Relaxed structures from a DFT study of interstitial H near the interface of pseudomorphic Al0.5Ga0.5N on GaN(0001)

They can include metastable forms and reference structures, such as a clean host or a free molecule. Learned potentials proposed many of the starting structures, and made any amorphous part.

A periodic cell (Al80Ga240HN320, charge -1), relaxed in HSE06:
641
Lattice="12.7344 11.0283 0 -12.7344 11.0283 0 0 0 25.6158" pbc="T T T"
N 0.001 1.839 0.722
N -4.779 4.594 0.681
N -1.591 4.597 0.724
N 1.589 4.595 0.678
N 4.777 4.597 0.724
N -6.37 7.351 0.681
N -3.183 7.354 0.726
N -0.003 7.352 0.68
N 3.185 7.355 0.724
N 6.365 7.352 0.681
N -11.141 10.11 0.724
N -7.961 10.107 0.68
N -4.774 10.11 0.726
N -1.595 10.109 0.682
N 1.593 10.111 0.726
N 4.773 10.109 0.681
N 7.96 10.111 0.725
N 11.139 10.107 0.68
N -9.553 12.865 0.678
N -6.365 12.867 0.724
N -3.186 12.865 0.681
N 0.001 12.868 0.727
N 3.181 12.865 0.682
N 6.368 12.868 0.726
N 9.547 12.865 0.68
N -4.777 15.623 0.681
N -1.59 15.624 0.726
N 1.589 15.622 0.681
N 4.776 15.624 0.726
N -3.182 18.381 0.725
N -0.003 18.378 0.681
N 3.185 18.38 0.725
Ga -3.19 3.674 1.332
Ga 0.004 3.679 1.343
Ga 3.178 3.674 1.329
Ga -4.781 6.431 1.334
Ga -1.588 6.437 1.345
Ga 1.586 6.431 1.33
Ga 4.78 6.436 1.345
Ga -9.547 9.193 1.345
Ga -6.373 9.187 1.333
Ga -3.18 9.194 1.348
Ga -0.006 9.188 1.333
Ga 3.188 9.194 1.347
Ga 6.361 9.188 1.334
Ga 9.555 9.193 1.346
Ga -7.965 11.945 1.33
Ga -1.597 11.945 1.335
Ga 4.77 11.945 1.335
Ga 11.137 11.945 1.33
Ga -11.138 11.95 1.343
Ga -4.771 11.95 1.347
Ga 1.596 11.95 1.349
Ga 7.963 11.95 1.347
Ga -6.363 14.707 1.345
Ga -3.189 14.701 1.334
Ga 0.004 14.707 1.348
Ga 3.178 14.701 1.335
Ga 6.371 14.707 1.348
Ga -4.781 17.459 1.333
Ga -1.588 17.464 1.347
Ga 1.586 17.458 1.333
Ga 4.78 17.464 1.347
Ga -0.006 20.215 1.331
N -3.188 3.675 3.292
N 0 3.678 3.298
N 3.181 3.676 3.289
N -4.779 6.433 3.294
N -1.592 6.435 3.3
N 1.589 6.433 3.29
N 4.777 6.435 3.3
N -9.55 9.19 3.3
N -6.369 9.189 3.293
N -3.183 9.192 3.303
N -0.003 9.19 3.294
N 3.184 9.193 3.301
N 6.364 9.19 3.294
N 9.551 9.191 3.301
N -11.142 11.948 3.298
N -7.961 11.946 3.29
N -4.774 11.948 3.301
N -1.594 11.946 3.295
N 1.593 11.949 3.304
N 4.772 11.946 3.295
N 7.959 11.948 3.301
N 11.139 11.946 3.29
N -6.365 14.706 3.3
N -3.186 14.703 3.294
N 0.001 14.705 3.303
N 3.181 14.703 3.295
N 6.367 14.705 3.303
N -4.778 17.461 3.293
N -1.591 17.462 3.302
N 1.589 17.459 3.294
N 4.777 17.462 3.302
N -0.003 20.216 3.292
Ga -0.002 1.838 3.926
Ga -4.776 4.596 3.933
Ga -1.594 4.595 3.928
Ga 1.592 4.596 3.929
Ga 4.774 4.595 3.927
Ga -6.367 7.353 3.935
Ga -3.186 7.352 3.93
Ga 0 7.353 3.932
Ga 3.182 7.352 3.928
Ga 6.368 7.353 3.933
Ga -11.144 10.108 3.927
Ga -7.959 10.11 3.931
Ga -4.778 10.109 3.932
Ga -1.592 10.11 3.936
Ga 1.59 10.108 3.932
Ga 4.775 10.11 3.935
Ga 7.957 10.109 3.931
Ga 11.142 10.11 3.931
Ga -9.551 12.867 3.929
Ga -6.369 12.866 3.928
Ga -3.184 12.866 3.935
Ga -0.002 12.865 3.933
Ga 3.184 12.867 3.936
Ga 6.365 12.866 3.932
Ga 9.55 12.867 3.931
Ga -4.775 15.624 3.933
Ga -1.594 15.623 3.931
Ga 1.592 15.624 3.935
Ga 4.773 15.623 3.932
Ga -3.185 18.38 3.931
Ga 0 18.381 3.933
Ga 3.182 18.38 3.93
N -0.003 1.838 5.881
N -4.778 4.596 5.889
N -1.596 4.596 5.884
N 1.591 4.596 5.883
N 4.776 4.596 5.884
N -6.369 7.353 5.891
N -3.187 7.353 5.888
N -0.001 7.354 5.887
N 3.182 7.353 5.884
N 6.368 7.354 5.888
N -11.144 10.107 5.884
N -7.959 10.109 5.886
N -4.778 10.109 5.89
N -1.593 10.109 5.892
N 1.59 10.108 5.891
N 4.774 10.109 5.892
N 7.958 10.11 5.889
N 11.141 10.109 5.886
N -9.551 12.866 5.883
N -6.368 12.865 5.884
N -3.184 12.866 5.892
N -0.002 12.865 5.891
N 3.182 12.866 5.893
N 6.365 12.866 5.89
N 9.549 12.866 5.886
N -4.774 15.624 5.888
N -1.593 15.622 5.889
N 1.591 15.622 5.892
N 4.773 15.622 5.89
N -3.184 18.38 5.888
N -0.001 18.379 5.889
N 3.182 18.379 5.887
Ga -3.186 3.676 6.522
Ga -0.002 3.676 6.518
Ga 3.183 3.677 6.518
Ga -4.777 6.434 6.526
Ga -1.593 6.435 6.522
Ga 1.591 6.434 6.522
Ga 4.774 6.435 6.521
Ga -9.551 9.19 6.522
Ga -6.369 9.191 6.527
Ga -3.186 9.19 6.527
Ga -0.001 9.189 6.528
Ga 3.182 9.188 6.527
Ga 6.367 9.191 6.526
Ga 9.55 9.191 6.526
Ga -11.144 11.947 6.518
Ga -7.96 11.947 6.521
Ga -4.779 11.947 6.527
Ga -1.593 11.946 6.528
Ga 1.59 11.946 6.528
Ga 4.775 11.947 6.528
Ga 7.958 11.947 6.526
Ga 11.141 11.947 6.521
Ga -6.367 14.703 6.521
Ga -3.184 14.704 6.526
Ga -0.002 14.703 6.527
Ga 3.183 14.704 6.527
Ga 6.365 14.704 6.526
Ga -4.776 17.462 6.525
Ga -1.593 17.461 6.525
Ga 1.591 17.461 6.525
Ga 4.774 17.461 6.526
Ga -0.002 20.218 6.521
N -3.19 3.675 8.474
N -0.005 3.677 8.471
N 3.186 3.678 8.469
N -4.778 6.434 8.481
N -1.594 6.438 8.477
N 1.59 6.435 8.473
N 4.775 6.44 8.475
N -9.549 9.188 8.477
N -6.371 9.192 8.483
N -3.187 9.192 8.485
N -0.001 9.188 8.484
N 3.182 9.188 8.486
N 6.367 9.192 8.481
N 9.55 9.191 8.484
N -11.145 11.944 8.471
N -7.959 11.947 8.473
N -4.779 11.948 8.485
N -1.594 11.946 8.484
N 1.59 11.945 8.486
N 4.774 11.946 8.484
N 7.958 11.948 8.484
N 11.139 11.946 8.473
N -6.363 14.702 8.475
N -3.183 14.703 8.481
N -0.001 14.702 8.485
N 3.182 14.703 8.483
N 6.364 14.703 8.484
N -4.775 17.462 8.48
N -1.594 17.459 8.483
N 1.591 17.46 8.481
N 4.774 17.46 8.484
N -0.005 20.215 8.474
Ga -0.004 1.837 9.11
Ga -4.777 4.596 9.117
Ga -1.599 4.597 9.108
Ga 1.592 4.596 9.108
Ga 4.78 4.599 9.104
Ga 0.002 7.348 9.123
Ga 3.179 7.347 9.124
Ga -6.369 7.355 9.119
Ga -3.187 7.352 9.12
Ga 6.367 7.354 9.116
Ga -11.146 10.104 9.107
Ga -7.962 10.115 9.122
Ga -4.78 10.11 9.123
Ga -1.592 10.107 9.12
Ga 1.589 10.105 9.123
Ga 4.775 10.107 9.12
Ga 7.958 10.11 9.121
Ga 11.144 10.113 9.119
Ga -9.551 12.867 9.108
Ga -6.375 12.866 9.124
Ga -3.186 12.865 9.12
Ga -0.003 12.863 9.122
Ga 3.183 12.865 9.119
Ga 6.366 12.864 9.121
Ga 9.554 12.867 9.12
Ga -4.775 15.623 9.116
Ga -1.594 15.622 9.12
Ga 1.591 15.623 9.118
Ga 4.773 15.622 9.12
Ga -3.185 18.381 9.12
Ga -0.001 18.381 9.116
Ga 3.181 18.38 9.119
N 4.794 4.607 11.048
N -0.005 1.837 11.057
N -4.781 4.598 11.072
N -1.613 4.603 11.054
N 1.593 4.593 11.051
N 0.005 7.346 11.077
N 3.175 7.343 11.082
N -6.37 7.357 11.075
N -3.192 7.354 11.078
N 6.373 7.358 11.07
N -11.148 10.09 11.054
N -7.963 10.119 11.077
N -4.783 10.11 11.081
N -1.591 10.107 11.076
N 1.588 10.104 11.081
N 4.775 10.107 11.075
N 7.958 10.11 11.079
N 11.146 10.115 11.073
N -9.554 12.87 11.051
N -6.38 12.865 11.082
N -3.185 12.865 11.076
N -0.005 12.862 11.081
N 3.183 12.865 11.075
N 6.363 12.863 11.08
N 9.555 12.868 11.074
N -4.768 15.626 11.07
N -1.594 15.619 11.079
N 1.592 15.622 11.073
N 4.77 15.62 11.079
N -3.184 18.381 11.079
N 0 18.377 11.071
N 3.18 18.375 11.077
Ga -3.188 3.677 11.717
Ga -0.012 3.684 11.681
Ga 3.199 3.687 11.687
Ga -4.782 6.434 11.718
Ga -1.594 6.433 11.707
Ga 1.588 6.406 11.747
Ga 4.779 6.435 11.706
Ga -9.553 9.192 11.707
Ga -6.379 9.196 11.722
Ga -3.188 9.193 11.709
Ga -0.003 9.179 11.722
Ga 3.183 9.181 11.712
Ga 6.367 9.19 11.719
Ga 9.557 9.196 11.709
Ga -11.143 11.936 11.681
Ga -1.598 11.942 11.719
Ga 1.592 11.943 11.709
Ga 4.772 11.942 11.719
Ga -7.985 11.96 11.747
Ga -4.785 11.951 11.712
Ga 7.966 11.951 11.71
Ga 11.152 11.954 11.739
Ga -6.365 14.708 11.706
Ga -3.186 14.702 11.719
Ga 0.001 14.703 11.708
Ga 3.179 14.7 11.718
Ga 6.366 14.704 11.707
Ga -4.777 17.461 11.718
Ga -1.591 17.461 11.707
Ga 1.588 17.459 11.718
Ga 4.775 17.462 11.708
Ga -0.003 20.216 11.717
N -0.047 3.729 13.599
N 3.249 3.716 13.606
N -11.121 11.883 13.598
N -3.235 3.662 13.683
N -4.814 6.42 13.686
N 1.56 6.367 13.707
N -1.576 6.465 13.661
N 4.821 6.473 13.658
N -9.517 9.191 13.66
N -6.408 9.182 13.688
N -3.161 9.214 13.663
N -0.03 9.162 13.689
N 3.212 9.198 13.665
N 6.342 9.18 13.686
N 9.585 9.211 13.663
N -1.625 11.926 13.686
N 4.743 11.927 13.686
N 11.127 11.94 13.697
N -8.034 11.955 13.706
N -4.757 11.97 13.665
N 1.621 11.96 13.663
N 7.992 11.968 13.663
N -6.312 14.726 13.658
N -3.207 14.685 13.686
N 0.031 14.718 13.662
N 3.151 14.683 13.686
N 6.39 14.72 13.662
N -4.8 17.447 13.686
N 1.56 17.438 13.685
N -1.562 17.472 13.661
N 4.805 17.474 13.662
N -0.04 20.183 13.683
Ga 0.092 1.893 14.303
Al 1.599 4.437 14.311
Al -4.785 4.596 14.266
Ga -1.609 4.606 14.267
Ga 4.805 4.614 14.263
Al 0.009 7.326 14.269
Ga 3.172 7.325 14.28
Al -6.375 7.358 14.266
Ga -3.187 7.36 14.28
Al 6.371 7.36 14.267
Ga -11.143 10.092 14.267
Al -7.979 10.133 14.269
Ga -4.782 10.117 14.281
Al -1.593 10.102 14.267
Ga 1.593 10.101 14.28
Al 4.771 10.102 14.266
Ga 7.967 10.116 14.28
Al 11.149 10.124 14.267
Ga -6.397 12.871 14.28
Al -3.192 12.863 14.266
Ga 0 12.863 14.28
Al 3.181 12.861 14.267
Ga 6.371 12.866 14.279
Al 9.565 12.867 14.267
Al -9.685 12.953 14.311
Al -4.768 15.623 14.267
Ga -1.588 15.621 14.281
Al 1.59 15.62 14.267
Ga 4.775 15.623 14.28
Ga -3.177 18.386 14.279
Al -0.005 18.375 14.267
Ga 3.187 18.378 14.28
H 1.628 2.779 14.908
N -4.812 4.577 16.165
N -1.565 4.613 16.237
N 1.559 4.624 16.227
N 4.807 4.614 16.235
N -6.401 7.331 16.164
N -0.037 7.342 16.169
N 6.338 7.336 16.166
N -3.158 7.37 16.241
N 3.217 7.378 16.243
N -11.115 10.125 16.237
N -7.988 10.083 16.169
N -4.747 10.126 16.241
N -1.627 10.093 16.164
N 1.62 10.127 16.241
N 4.744 10.094 16.164
N 7.987 10.127 16.241
N 11.105 10.083 16.167
N -9.543 12.825 16.227
N -3.213 12.848 16.164
N 3.149 12.847 16.164
N 9.509 12.848 16.167
N -6.329 12.884 16.243
N 0.029 12.883 16.239
N 6.392 12.884 16.24
N -4.804 15.606 16.165
N -1.562 15.639 16.241
N 1.559 15.603 16.164
N 4.802 15.639 16.24
N -3.155 18.395 16.24
N -0.033 18.359 16.165
N 3.211 18.395 16.241
N -0.005 1.836 16.285
Ga -3.19 3.67 16.803
Al 0.011 3.677 16.81
Ga 3.168 3.668 16.813
Ga -4.785 6.427 16.805
Al -1.585 6.435 16.801
Ga 1.584 6.447 16.82
Al 4.779 6.435 16.799
Al -9.547 9.197 16.801
Ga -6.378 9.183 16.805
Al -3.18 9.194 16.802
Ga -0.012 9.186 16.805
Al 3.191 9.194 16.801
Ga 6.358 9.186 16.806
Al 9.556 9.191 16.802
Ga -7.952 11.935 16.82
Ga -1.602 11.942 16.805
Al 1.596 11.949 16.802
Ga 4.765 11.942 16.805
Ga 11.122 11.936 16.814
Al -11.138 11.958 16.81
Al -4.769 11.952 16.801
Al 7.962 11.952 16.802
Al -6.365 14.707 16.799
Ga -3.193 14.699 16.806
Al 0.005 14.706 16.802
Ga 3.173 14.698 16.806
Al 6.372 14.708 16.802
Ga -4.785 17.456 16.806
Al -1.587 17.464 16.802
Ga 1.582 17.456 16.806
Al 4.779 17.465 16.802
Ga -0.009 20.217 16.803
N 0.03 3.698 18.711
N -1.559 6.455 18.7
N 4.81 6.455 18.699
N -9.516 9.209 18.7
N -3.149 9.211 18.699
N 3.218 9.215 18.699
N 9.582 9.207 18.7
N -11.11 11.963 18.711
N -4.737 11.967 18.699
N 1.625 11.969 18.698
N 7.988 11.967 18.7
N -6.331 14.724 18.699
N 0.034 14.724 18.698
N 6.399 14.724 18.699
N -1.558 17.48 18.699
N 4.809 17.48 18.699
N -3.218 3.658 18.768
N 3.156 3.661 18.782
N -4.808 6.414 18.768
N 1.56 6.431 18.787
N -6.397 9.169 18.769
N -0.033 9.177 18.769
N 6.335 9.173 18.768
N -7.978 11.922 18.787
N -1.623 11.931 18.768
N 4.742 11.931 18.768
N 11.099 11.923 18.782
N -3.214 14.686 18.768
N 3.151 14.686 18.768
N -4.807 17.443 18.768
N 1.559 17.442 18.768
N -0.034 20.199 18.768
Ga 0.003 1.841 19.331
Al -4.781 4.591 19.333
Ga -1.585 4.601 19.335
Al 1.586 4.598 19.331
Ga 4.784 4.601 19.335
Al -6.372 7.348 19.334
Al 6.361 7.349 19.333
Ga -3.176 7.357 19.334
Al -0.007 7.353 19.339
Ga 3.193 7.361 19.338
Ga -11.135 10.113 19.335
Al -7.962 10.103 19.339
Ga -4.768 10.114 19.334
Al -1.598 10.108 19.335
Ga 1.6 10.115 19.334
Al 4.769 10.108 19.334
Ga 7.966 10.114 19.334
Al 11.134 10.104 19.337
Al -9.552 12.861 19.331
Ga -6.355 12.871 19.338
Al -3.189 12.863 19.334
Ga 0.008 12.871 19.335
Al 3.177 12.863 19.334
Ga 6.374 12.872 19.335
Al 9.542 12.863 19.337
Al -4.782 15.62 19.334
Ga -1.584 15.628 19.335
Al 1.586 15.62 19.334
Ga 4.783 15.628 19.335
Ga -3.177 18.384 19.334
Al -0.006 18.378 19.333
Ga 3.191 18.386 19.334
N -4.813 4.575 21.228
N 1.556 4.577 21.23
N -6.403 7.331 21.229
N -0.039 7.336 21.233
N 6.333 7.333 21.229
N -7.994 10.085 21.233
N -1.628 10.091 21.229
N 4.74 10.091 21.229
N 11.106 10.086 21.232
N -9.585 12.845 21.23
N -3.218 12.847 21.229
N 3.148 12.847 21.229
N 9.512 12.847 21.232
N -4.809 15.604 21.229
N 1.556 15.602 21.228
N -0.035 18.359 21.228
N 0.028 1.855 21.3
N -1.565 4.615 21.301
N 4.809 4.615 21.301
N -3.155 7.371 21.298
N 3.217 7.373 21.303
N -11.113 10.124 21.301
N -4.745 10.127 21.299
N 1.622 10.128 21.299
N 7.989 10.127 21.299
N -6.333 12.885 21.303
N 0.03 12.884 21.298
N 6.396 12.885 21.299
N -1.561 15.641 21.298
N 4.804 15.641 21.298
N -3.153 18.397 21.298
N 3.213 18.396 21.298
Ga -3.195 3.671 21.864
Al 0.004 3.679 21.862
Ga 3.173 3.671 21.859
Ga -4.786 6.427 21.863
Al -1.589 6.437 21.866
Ga 1.581 6.429 21.861
Al 4.781 6.437 21.866
Al -9.546 9.192 21.866
Ga -6.377 9.184 21.865
Al -3.179 9.194 21.865
Ga -0.011 9.187 21.865
Al 3.189 9.195 21.867
Ga 6.357 9.185 21.863
Al 9.555 9.193 21.866
Ga -7.968 11.941 21.861
Ga -1.602 11.942 21.864
Ga 4.765 11.942 21.864
Ga 11.131 11.941 21.861
Al -11.138 11.95 21.862
Al -4.77 11.951 21.866
Al 1.597 11.951 21.866
Al 7.962 11.951 21.866
Al -6.361 14.708 21.866
Ga -3.194 14.699 21.864
Al 0.005 14.707 21.866
Ga 3.173 14.699 21.864
Al 6.371 14.708 21.866
Ga -4.786 17.456 21.863
Al -1.587 17.464 21.865
Ga 1.581 17.455 21.863
Al 4.78 17.464 21.865
Ga -0.01 20.212 21.864
N -3.219 3.657 23.824
N 0.034 3.697 23.76
N 3.15 3.657 23.822
N -4.81 6.414 23.824
N 1.557 6.416 23.823
N -1.558 6.455 23.763
N 4.811 6.455 23.763
N -9.516 9.209 23.763
N -6.4 9.17 23.825
N -3.148 9.211 23.762
N -0.034 9.173 23.825
N 3.218 9.213 23.763
N 6.332 9.171 23.824
N 9.584 9.21 23.762
N -7.992 11.927 23.823
N -1.625 11.929 23.824
N 4.74 11.929 23.824
N 11.107 11.927 23.823
N -11.108 11.967 23.76
N -4.739 11.967 23.763
N 1.627 11.969 23.762
N 7.992 11.968 23.762
N -6.331 14.725 23.763
N -3.217 14.685 23.824
N 0.035 14.725 23.762
N 3.149 14.685 23.824
N 6.401 14.725 23.762
N -4.809 17.442 23.824
N 1.557 17.441 23.824
N -1.557 17.481 23.762
N 4.81 17.481 23.762
N -0.035 20.198 23.824
Ga 0.005 1.841 24.384
Al -4.78 4.594 24.398
Ga -1.587 4.598 24.387
Al 1.588 4.594 24.394
Ga 4.78 4.598 24.386
Al -6.371 7.35 24.398
Ga -3.179 7.356 24.389
Al -0.004 7.351 24.396
Ga 3.188 7.356 24.387
Al 6.363 7.351 24.397
Ga -11.138 10.113 24.387
Al -7.963 10.107 24.396
Ga -4.77 10.112 24.389
Al -1.596 10.108 24.398
Ga 1.597 10.114 24.389
Al 4.771 10.108 24.398
Ga 7.963 10.113 24.389
Al 11.138 10.107 24.396
Al -9.554 12.865 24.393
Ga -6.362 12.869 24.387
Al -3.187 12.865 24.398
Ga 0.005 12.87 24.39
Al 3.179 12.865 24.398
Ga 6.372 12.87 24.389
Al 9.546 12.864 24.396
Al -4.779 15.622 24.398
Ga -1.587 15.627 24.389
Al 1.588 15.621 24.398
Ga 4.78 15.627 24.389
Ga -3.179 18.383 24.388
Al -0.004 18.378 24.397
Ga 3.188 18.383 24.389
